First-principles data

formula, space group, case, method, remark, substitution energy [eV]
C2 Mo3 N2 Ti1, P-3m1, "Se-on-C substitution (Se_C), substituted fraction x = 1/8", GGA-PBE, doubtful: it includes the strain energy of another functional's geometry, 2.46